| Formula | Space group | Method | net magnetic moment μ [μ_B/atom] |
|---|---|---|---|
| Ti9Si12Se2S | Imm2 | DFT-r2SCAN | 0.00 |